Simulation summary

Task: estimate the PBE result for rhombohedral Ba₂BiTaO₆ ((0001)-plane biaxial strain: +2%).
Answer: total energy per atom referenced to zero strain 8.405 meV/atom and average in-plane stress (σxx + σyy)/2 (tensile > 0) 4.228 GPa

Task: estimate the PBEsol result for CoO in P42/mmc.
Answer: N(E) within ~0.2 eV of EF 1.106 states/eV per atom, avg. Fermi velocity vF 1.603 10⁵ m/s, spin polarization around the Fermi energy -68.01 % and maximum site-projected spin moment 0.409 Bohr magnetons
Experimentally, CoO (rock salt, Fm-3m) has an ordered moment of 3.8 μB (for Co).

Q: What does PBE give for La₂YLuO₆ in P3m1 ((0001)-plane biaxial strain: -3%)?
A: The orientationally averaged effective hole mass (harmonic average) is 1.651 mₑ, the total energy per atom referenced to zero strain is 20.83 meV/atom and the average in-plane stress (σxx + σyy)/2 (tensile > 0) is -7.713 GPa.

Task: estimate the LDA result for ZrSiC₂ in P3m1 (pressure: 6 GPa) (remark: doubtful: the gap is so narrow that the bands may be crossed or inverted).
Answer: calculated Eg 0.04 eV

Task: estimate the MACE-MPA-0 (machine-learned potential) result for L12 TiAl3 in Pm-3m.
Answer: bulk elastic modulus 115 GPa
Experiment gives TiAl3 (tI8, I4/mmm) a bulk modulus of 105.6 GPa (polycrystal, average of single-crystal constants).

Q: What does PBEsol give for a 2D slab of GaTe (gallium telluride)?
A: The electron affinity (EA) is 3.62 eV.

Q: What does GFN1-xTB (tight binding) give for In₂AsP in P4̄m2 (uniaxially strained by +1% along [001])?
A: The lowest q = 0 optical phonon frequency ν_opt (minus sign if imaginary) is 34.31 cm⁻¹.

Task: estimate the PBEsol result for a 2D slab of TaS₂ (tantalum disulfide) (+4% in-plane biaxial strain).
Answer: avg. NN distance rNN 2.496 Å, thickness between the outermost atoms 3.039 Å, minimum first-shell coordination distance d_min of S 2.496 Å and d_max from S to its first coordination shell 2.496 Å

Q: What does PBEsol give for HfZr₂TiO₈ in Cm (uniaxially strained by -2.4% along [100])?
A: The volume is 13.3 Å^3/atom.

Q: What does rev-vdW-DF2 give for In₂B₃Sb₅ in Fmm2 (pressure: 0.5 GPa)?
A: The volumetric mass density is 6.045 g/cm^3, the avg. NN distance rNN is 2.372 Å and the average distance from the Sb site to its first coordination shell is 2.268 Å.

Q: What does LDA give for GeTiCSn in Pmm2 (+0.5% biaxial strain in the (001) plane)?
A: The N(E) within ~0.2 eV of EF is 0.631 states/eV per atom.

Q: What does HSE06 give for H2MnFeO4 in Pmc21?
A: The maximum site-projected spin moment is 4.171 Bohr magnetons.

Q: What does PBEsol give for Nb₂TiVSe₈ in C2/m ((001)-plane biaxial strain: +0.75%)?
A: The lattice parameter a is 11.28 Å, the length of lattice vector b is 6.877 Å, the lattice parameter c is 6.383 Å, the volumetric mass density is 6.147 g/cm^3, the avg. NN distance rNN is 2.513 Å and the minimum first-shell coordination distance d_min of Se is 2.477 Å.

Task: estimate the SevenNet-l3i5+D3(BJ) (machine-learned potential) result for Al₄As₃Sb in Cm ((010)-plane biaxial strain: +1%).
Answer: total energy per atom referenced to zero strain 1.787 meV/atom and average in-plane stress (σxx + σyy)/2 (tensile > 0) 1.164 GPa

Q: What does PBEsol give for wurtzite magnesium selenide in P6₃mc?
A: The calculated Eg is 2.52 eV.
In the lab, MgSe (zinc blende, F-43m) shows a band gap of 4.05 eV (300 K).

Task: estimate the MACE-MPA-0 (machine-learned potential) result for Ti₃AuC in Pm3̄m.
Answer: polycrystalline P-wave velocity 5.795 km/s, vt (polycrystal) 2.995 km/s and Debye temperature ΘD from the average sound velocity 410.9 K